We ran PBE0-D3(BJ)/SMD//B3LYP-D4 on the aqueous cleavage of the Ge-Si bond of GeH(OH)2-SiH3 (a cluster model of SiGe) by acid hydrolysis with H3O⁺ (3 further explicit waters, etchant at 1 mol/L, dissociative path) (remark: this method missed its lab check; probably too high, as the hydronium must stay beside the bond; ωB97M-V's barriers for Ge and SiGe are far above those from measured etch rates) and found that its maximum Gibbs energy rise from the reactants or any minimum to a later transition state at 25 °C is 197.9 kJ mol⁻¹ and its per-bond log10 TST rate (rate in s⁻¹) for 1 M etchant at T = 25 °C is -21.9.

We ran r2SCAN + T-matrix and Boltzmann transport on a phosphorus substitutional on indium in ZnInGaO4 (indium gallium zinc oxide) in R3m, No. 160 (ordered model, q = +2, n_def = 1×10²⁰ cm⁻³, without phonon-carrier scattering) (remark: this method missed its lab check on dopants that give free carriers; the defect's scattering is probably a little low; the real, disordered material conducts heat much less well) and found that its κph(300 K) along c is 14.3 W m⁻¹ K⁻¹.